Computed values

GaAl3N4 in Pmn21 / r2SCAN+D3(BJ)-ATM / static dielectric constant 8.5
tetragonal AgCdO<sub>4</sub>P in #82 / PBE0 / calculated band gap 3.81 eV
hexagonal Ag<sub>2</sub>Au<sub>3</sub>Sr in #191 / SevenNet-0 (machine-learned potential) / lowest optical phonon at the zone centre (negative if imaginary) -30.13 cm⁻¹
orthorhombic In<sub>2</sub>RhY in #63, (100) in-plane biaxial strain of +1.6%, no out-of-plane cell relaxation / HSE06 / calculated band gap 0.00 eV
trigonal Co<sub>2</sub>LaSi<sub>2</sub>Zr in #164 / r²SCAN / lowest optical phonon at the zone centre (negative if imaginary) 86.56 cm⁻¹
orthorhombic Ca<sub>2</sub>CuGaRh in #44, at 2 GPa / PET-OMat-S (machine-learned potential) / volume 20.3 Å³ per atom
trigonal ordered ScAl<sub>0.5</sub>Ga<sub>0.5</sub>WO<sub>6</sub> in #147 / PET-OMat-S (machine-learned potential) / volume 11.0 Å³ per atom
tetragonal BaGeNi in #129, at the lattice parameters of CaNiGe / rSCAN / density of states within about 0.2 eV of the Fermi level 0.822 states/eV per atom
LiIrSe2 in R-3m, +3% isotropic strain within the (11-20) plane / GGA-PBEsol / lowest optical phonon at the zone centre (negative if imaginary) -64.26 cm⁻¹
orthorhombic MoP<sub>2</sub>V in #25, (3+3) SL / r²SCAN / electron-phonon coupling constant λ 0.317 / electrons' mean free path at 300 K 5.400 nm
Au2CdI4 in P-42m / PET-OMat-S (machine-learned potential) / bulk modulus 15 GPa
tetragonal Al<sub>2</sub>As<sub>2</sub>BiGa in #119 / PET-MAD-S 1.6 (machine-learned potential) / formation energy -0.30 eV per atom